Q: What does PBEsol0+SOC give for Cd2MgSeTe2 [C2, #5]?
A: The volume is 27.9 Å³/atom.

Q: What does GGA-PBEsol give for Al4Ba2GeSi3 [P-4m2, #115]?
A: The phonon-limited resistivity at 300 K is 20.9 μΩ cm.

Q: What does HISS give for AsCoO4 [C2/m, #12] (-2.4% biaxial strain in the (100) plane)?
A: The calculated smallest direct gap is 5.899 eV.

Task: estimate the PET-MAD-S 1.6 (machine-learned potential) result for Al2SiTi [Cmcm, #63].
Answer: energy of formation -0.26 eV/atom

Q: What does r2SCAN+D3(BJ)-ATM give for C14 Be2W [P63/mmc, #194]?
A: The density of states within about 0.4 eV of the Fermi level is 0.221 states/eV per atom.

Q: What does DFT-LDA give for P2PbZn [I-42d, #122] (on the lattice of ZnSnP2)?
A: The calculated band gap is 0.00 eV.

Q: What does GGA-PBEsol give for WPd4 [I4/mmm]?
A: The lowest optical phonon at the zone centre (negative if imaginary) is 81.43 cm⁻¹.

Task: estimate the r²SCAN result for ordered AlSb0.5As0.5 [P4/mmm, #123] (-1.2% uniaxial strain along [110]).
Answer: mean transverse strain 0.299 %

Q: What does HSE give for GeNi4Y [Cmmm, #65] (remark: without LO-TO splitting)?
A: The top optical phonon is 311 cm-1.

Q: What does vdW-DF3-opt2 give for TiRuAl2 [F-43m] (at 12 GPa)?
A: The calculated smallest direct gap is 0.583 eV.

Q: What does DFT-LDA give for Zr3PdZn2 [P4mm]?
A: The volume is 17.5 Å³/atom.

Task: estimate the r2SCAN+D4 result for ordered Cd0.2Zn0.8O [R3m, #160].
Answer: calculated band gap 0.59 eV

Q: What does RPA@r2SCAN give for AlCMo [P4/nmm, #129]?
A: The energy of formation is 0.12 eV/atom.

Task: estimate the r²SCAN result for CdHOBr [P63mc] (+4.5% biaxial strain in the (0001) plane, other dimensions held).
Answer: lowest optical phonon at the zone centre (negative if imaginary) 26.47 cm⁻¹, mean electronic relative permittivity 3.704, long-wavelength refractive index (mean over directions) 1.924 and birefringence (extraordinary less ordinary index) -0.097

Q: What does r²SCAN give for Al4GeO8 [C2/m, #12] (+1% uniaxial strain along [100])?
A: The static permittivity is 8.3.

Task: estimate the GGA-PBEsol result for Li2YZr [Fm-3m, #225].
Answer: lowest optical phonon at the zone centre (negative if imaginary) 149.8 cm⁻¹ and electrons' mean free path at 300 K 2.513 nm

Q: What does WC give for GaLa4Mg [P4/mmm, #123] (remark: doubtful)?
A: The density of states within about 0.2 eV of the Fermi level is 1.417 states/eV per atom.

Task: estimate the B1WC result for Cu2ZnSnS4 [I-4] (-3% uniaxial strain along [001]).
Answer: calculated smallest direct gap 1.179 eV

Q: What does PET-MAD-S 1.6 (machine-learned potential) give for Pb5SSe2Te2 [R3m]?
A: The bulk modulus is 45 GPa.

Q: What does DD-r2SCANH give for MnGa2S4 [I-4]?
A: The net moment is 0.71 μB/atom.

Q: What does rVV10 give for Bi2In2Se5 [P-3m1, #164] (-4.5% biaxial strain in the (0001) plane, other dimensions held)?
A: The lowest optical phonon at the zone centre (negative if imaginary) is 34.53 cm⁻¹.

Q: What does r2SCAN-L give for Ta2Ti2GeSi [P4mm]?
A: The calculated band gap is 0.00 eV.

Q: What does HISS+SOC give for Nb4PdAg [Cmmm] (on the lattice of Zr4PdAg)?
A: The density of states within about 0.2 eV of the Fermi level is 1.071 states/eV per atom.

Q: What does r²SCAN give for CuZn2 [P4/nmm, #129] (-2.4% biaxial strain in the (001) plane)?
A: The lattice constant a is 2.742 Å, the lattice constant c is 10.46 Å, the density is 8.205 g/cm³, the mean distance to the nearest neighbour is 2.574 Å, the shortest distance from Cu to its first shell of neighbours is 2.496 Å and the longest distance from Cu to its first shell of neighbours is 2.742 Å.
In experiments on unstrained CuZn2 (danbaite, cubic), the density is 7.36 g/cm³ (calculated from cell, X-ray).